{"compound": "CdCs3H5", "space_group": "I4/mcm", "system": "neutral cadmium vacancy, supercell of 36 atoms", "method": "LDA", "computed widest gap near the Fermi level [eV]": 2.347, "computed gap between filled and empty levels [eV]": 2.347}
{"compound": "rock-salt gallium monotelluride (001) surface", "system": "17.4 Å thin film", "method": "SCAN", "density of states within about 0.2 eV of the Fermi level [states/eV per atom]": 0.354}
{"compound": "Bi2Cs2O5", "space_group": "P1", "method": "PBEsol+D3(BJ)", "mean electron effective mass [electron masses]": 1.53}
{"compound": "Sc4InAlN6", "space_group": "P2/m", "method": "r²SCAN", "lattice constant a [Å]": 5.491, "lattice constant b [Å]": 3.168, "lattice constant c [Å]": 7.657}
{"compound": "Au4GeMg5 (101) surface", "space_group": "P4/mmm", "system": "9.5 Å thin film", "method": "r²SCAN+SOC", "remark": "doubtful", "density of states within about 0.2 eV of the Fermi level [states/eV per atom]": 0.273}
{"compound": "AcCl4K", "space_group": "P4/mmm", "system": "neutral potassium antisite on the actinium site, supercell of 24 atoms", "method": "HSE", "computed widest gap near the Fermi level [eV]": 6.007, "computed gap between filled and empty levels [eV]": 0.000}
{"compound": "Zr3TaC2N2", "space_group": "R-3m", "method": "HSE", "remark": "doubtful: it includes the strain energy of another functional's geometry", "formation energy [eV per atom]": -1.41}
{"compound": "Ir5Ta4Zn", "space_group": "P4/mmm", "method": "GGA-PBEsol", "elastic constant C33 [GPa]": 404.6, "elastic constant C44 [GPa]": 142.4, "Poisson's ratio (Hill average)": 0.326, "longitudinal speed of sound in a polycrystal [km/s]": 4.724, "transverse speed of sound in a polycrystal [km/s]": 2.398, "elastic Debye temperature [K]": 322.9}
{"compound": "ScRuGa", "space_group": "P-62m", "system": "neutral Sc vacancy, 27-atom cell", "method": "rev-vdW-DF2", "density of states within about 0.4 eV of the Fermi level [states/eV per atom]": 0.586}
{"compound": "ordered Ba0.5Ca0.5AuAs", "space_group": "P-3m1", "method": "HSE", "remark": "doubtful: it includes the strain energy of another functional's geometry", "formation energy [eV per atom]": -0.99}
{"compound": "MoRuV", "space_group": "P4/nmm", "system": "chromium substituting for vanadium, 1/8 substitution", "method": "SevenNet-l3i5 (machine-learned potential)", "remark": "doubtful: it relaxed to a cell whose proportions differ from the given one's by over 8%", "substitution energy [eV]": 0.47}
{"compound": "In3Ga2P4Sb", "space_group": "Cm", "system": "(010) surface, 4.1 Å film", "method": "MACE-MPA-0 (machine-learned potential)", "surface energy [J/m²]": 0.46}
{"compound": "ordered BeSn0.5Si0.5P2 (100) surface", "space_group": "I-4", "system": "13.1 Å thin film", "method": "r²SCAN", "electron affinity [eV]": 5.06}
{"compound": "Co3Si", "space_group": "I4/mmm", "method": "PET-OMat-S (machine-learned potential)", "volume [Å³ per atom]": 10.6}
{"compound": "Ta2IrAl3", "space_group": "P63/mmc", "method": "r²SCAN", "formation energy [eV per atom]": -0.66}
{"compound": "InGaAl5P7", "space_group": "R3m", "system": "neutral P vacancy (site 5 of 7), 42-atom cell, from the pure elements", "method": "GGA-PBEsol", "formation energy [eV]": 3.97}
{"compound": "BaCa", "space_group": "R-3m", "system": "Y substituting for Ca, 1 in 16", "method": "GGA-PBEsol", "density of states within about 0.4 eV of the Fermi level [states/eV per atom]": 1.497}
{"compound": "As2B2GaSb", "space_group": "Cm", "system": "neutral arsenic vacancy, pure-element reservoirs, 30-atom supercell", "method": "PET-MAD-S 1.6 (machine-learned potential)", "remark": "doubtful: a label or description may not fit the structure that was computed", "formation energy [eV]": 0.97}
{"compound": "CaScTiPt2", "space_group": "I-4m2", "system": "(100) surface, 8.7 Å film", "method": "HSE", "computed band gap [eV]": 0.00}
{"compound": "CdP2", "space_group": "Pna21", "system": "Sc substituting for Cd, 1 in 16", "method": "r²SCAN", "substitution energy [eV]": -0.66}
{"compound": "C4MoTaZr2", "space_group": "P1", "system": "neutral hydrogen interstitial, supercell of 32 atoms", "method": "MS-B86bl", "density of states within about 0.4 eV of the Fermi level [states/eV per atom]": 0.297}
{"compound": "AlAu4Y5 (110) surface", "space_group": "P4/mmm", "system": "7.5 Å thin film", "method": "r²SCAN", "work function [eV]": 3.42}
{"compound": "Cu2HgSiS4", "space_group": "I-42m", "system": "(100) surface, 13.5 Å film", "method": "HSEsol+SOC", "remark": "doubtful: the gap is so narrow that the bands may be crossed or inverted", "computed smallest direct gap [eV]": 0.122}
{"compound": "Al8Mo2W", "space_group": "C2/m", "system": "gallium substituting for aluminum (next to 8 Al, 3 Mo and 1 W), 1/24 substitution", "method": "r²SCAN", "lattice constant a [Å]": 9.149, "lattice constant b [Å]": 3.637, "lattice constant c [Å]": 10.03, "mean distance from the doped site to its 12 nearest neighbours [Å]": 2.764, "change in volume per atom [%]": -0.043}
{"compound": "AlCo2Ge2 (0001) surface", "space_group": "P-3m1", "system": "9.4 Å thin film", "method": "r²SCAN", "work function [eV]": 4.78}
{"compound": "Br2ClRb (010) surface", "space_group": "Cm", "system": "10.2 Å thin film", "method": "GGA-PBEsol", "ionization potential [eV]": 6.29}
{"compound": "RbKNaSb", "space_group": "P-3m1", "method": "MACE-MPA-0 (machine-learned potential)", "bulk modulus [GPa]": 13}
{"compound": "B6MoV2", "space_group": "P6/mmm", "system": "neutral vanadium vacancy, pure-element reservoirs, 54-atom supercell", "method": "SevenNet-l3i5 (machine-learned potential)", "formation energy [eV]": 1.82}
{"compound": "AgAuSc (110) surface", "space_group": "I4mm", "system": "7.4 Å thin film", "method": "TM", "density of states within about 0.2 eV of the Fermi level [states/eV per atom]": 0.730}
{"compound": "Au5Ti3", "space_group": "P4/mmm", "method": "GAM", "density of states within about 0.2 eV of the Fermi level [states/eV per atom]": 0.832, "spin polarisation near the Fermi level [%]": -4.48, "largest spin moment on one atom [μB]": 0.672}
{"compound": "IrPdSi2 (010) surface", "space_group": "P21/m", "system": "10.5 Å thin film", "method": "optB88-vdW", "work function [eV]": 4.78}
{"compound": "Mg2Cd3Se2Te3", "space_group": "Imm2", "system": "(010) surface, 4.5 Å film", "method": "r²SCAN", "electron affinity [eV]": 3.49}